DFT results

* CaIn$_{2}$Ni$_{4}$Y$_{2}$ (space group No. 12): DFT (r2SCAN) ε$_{2}$ at 3 eV excluding the intraband (Drude) term 10, ε$_{2}$ at 5 eV excluding the intraband (Drude) term 4.9
* Ga$_{2}$Pt$_{9}$Ta (space group No. 123): DFT (r2SCAN) ε$_{2}$ at 3 eV excluding the intraband (Drude) term 22, ε$_{2}$ at 5 eV excluding the intraband (Drude) term 8.9